LAK + a wind-force scattering model predicts that the Cu solute–vacancy exchange jump into a neighboring Rh site of Rh (space group Fm-3m, cubic) (jump vector (0, 0.5, 0.5) in fractional coordinates, jump length 2.69 Å) (remark: the same calculation in r2SCAN missed its lab check; the calculated sign isn't robust; its sign is often wrong in transition metals) has an electromigration wind-force coefficient K, Z*_wind × ρ, with j parallel to the jump vector (negative = force in the direction of electron flow) of 4 μΩ cm.

PBEsol + a wind-force scattering model predicts that the Pd solute–vacancy exchange jump into a neighboring Ir site of Ir (space group Fm-3m, cubic) (jump vector (0, 0.5, 0.5) in fractional coordinates, jump length 2.72 Å) (remark: the same calculation in r2SCAN missed its lab check; the calculated sign isn't robust; its sign is often wrong in transition metals) has an electromigration wind-force coefficient K, Z*_wind × ρ, with j parallel to the jump vector (negative = force in the direction of electron flow) of -8 μΩ cm.

RPBE + a wind-force scattering model predicts that the Re solute–vacancy exchange jump into a neighboring Al site of Al (space group Fm-3m, cubic) (jump vector (0, 0.5, 0.5) in fractional coordinates, jump length 2.83 Å) (remark: the same calculation in r2SCAN missed its lab check; may depend on the cell's size) has an electromigration wind-force coefficient K, Z*_wind × ρ, with j parallel to the jump vector (negative = force in the direction of electron flow) of -1542 μΩ cm.

PBEsol + a wind-force scattering model predicts that the jump of one solute Ti atom into a neighboring Nb vacancy in Nb (space group Im-3m) (2.86 Å jump with fractional vector 0.5, 0.5, 0.5) (remark: the same calculation in r2SCAN missed its lab check; its sign is often wrong in transition metals) has an electromigration wind-force coefficient K, Z*_wind × ρ, with j parallel to the jump vector (negative = force in the direction of electron flow) of 62 μΩ cm.

r2SCAN + a wind-force scattering model gives the hop of a host V atom into an adjacent V vacancy in Al3V (space group I4/mmm, tetragonal) (D0_22 structure, jump vector (-1, 0, 0) in fractional coordinates, jump length 3.75 Å) (remark: this method missed its lab check; the scattering model may not suit this case; may be far off, as the crystal has few carriers; rough, as the atom's moment jumps along the path; the functionals differ widely; not relaxed in its magnetic state; its sign is often wrong in transition metals) an electromigration wind-force coefficient K, Z*_wind × ρ, with j parallel to the jump vector (negative = force in the direction of electron flow) of -252 μΩ cm.

r2SCAN + a wind-force scattering model gives the exchange of a host Al atom with a neighboring Al vacancy in Ru2Al3 (space group I4/mmm, tetragonal) (diffusion step of 2.7 Å between crystallographically equivalent Al sites, Wyckoff position 4e, displacement -0.5, -0.5, -0.11 in lattice coordinates) (remark: this method missed its lab check; its sign is often wrong in transition metals) an electromigration wind-force coefficient K, Z*_wind × ρ, with j parallel to the jump vector (negative = force in the direction of electron flow) of -124 μΩ cm, a product of resistivity and wind effective charge number, K, current along the c axis (negative if the atom is pushed with the electrons) of -190 μΩ cm and an electron-wind parameter K, effective wind charge number multiplied by resistivity, current in the basal plane perpendicular to c (negative sign: push along the electron flow) of -89 μΩ cm.

RPBE + a wind-force scattering model predicts that the exchange of a host Pt atom with a neighboring Pt vacancy in Pt2Si (space group I4/mmm, tetragonal) (jump vector (0, 0, -0.5) in fractional coordinates, jump length 2.98 Å) (remark: the same calculation in r2SCAN missed its lab check; the scattering model may not suit this case; the calculated sign isn't robust; its sign is often wrong in transition metals; the jump passes through an intermediate minimum) has an electromigration wind-force coefficient K, Z*_wind × ρ, with j parallel to the jump vector (negative = force in the direction of electron flow) of 14 μΩ cm.

r2SCAN + a wind-force scattering model predicts that the exchange of a host Zr atom with a neighboring Zr vacancy in Al3Zr (space group Pm-3m, cubic) (jump vector (1, 0, 0) in fractional coordinates, jump length 4.09 Å) (remark: this method missed its lab check; may depend on the cell's size; another atom leaves its site on the way; its sign is often wrong in transition metals) has an electromigration wind-force coefficient K, Z*_wind × ρ, with j parallel to the jump vector (negative = force in the direction of electron flow) of -426 μΩ cm.

r2SCAN + a wind-force scattering model predicts that the jump of one host Al atom into a neighboring Al vacancy in CuAl (space group C2/m) (2.87 Å jump with fractional vector 0.16, -0.5, -0.04, from the 2d Al site to the 4i Al site whose nearest neighbor is Cu at 2.43 Å, cell with β = 125°) (remark: this method missed its lab check) has an electromigration wind-force coefficient K, Z*_wind × ρ, with j parallel to the jump vector (negative = force in the direction of electron flow) of -82 μΩ cm.

r2SCAN + a wind-force scattering model predicts that the Nb solute–vacancy exchange jump into a neighboring Ru site of Ru (space group P63/mmc, hexagonal) (jump vector (0.33, 0.67, 0.5) in fractional coordinates, jump length 2.64 Å) (remark: this method missed its lab check; its sign is often wrong in transition metals) has an electromigration wind-force coefficient K, Z*_wind × ρ, with j parallel to the jump vector (negative = force in the direction of electron flow) of 117 μΩ cm, a product of resistivity and wind effective charge number, K, current along the c axis (negative if the atom is pushed with the electrons) of 108 μΩ cm and an electron-wind parameter K, effective wind charge number multiplied by resistivity, current in the basal plane perpendicular to c (negative sign: push along the electron flow) of 134 μΩ cm.

LAK + a wind-force scattering model predicts that the Sn solute–vacancy exchange jump into a neighboring Au site of Au (space group Fm-3m, cubic) (jump vector (0, 0.5, 0.5) in fractional coordinates, jump length 2.92 Å) (remark: the same calculation in r2SCAN missed its lab check) has an electromigration wind-force coefficient K, Z*_wind × ρ, with j parallel to the jump vector (negative = force in the direction of electron flow) of -366 μΩ cm.

r2SCAN + a wind-force scattering model predicts that the jump of one solute Ir atom into a neighboring Ag vacancy in Ag (space group Fm-3m) (2.9 Å jump with fractional vector 0, 0.5, 0.5) (remark: this method missed its lab check) has an electromigration wind-force coefficient K, Z*_wind × ρ, with j parallel to the jump vector (negative = force in the direction of electron flow) of -526 μΩ cm.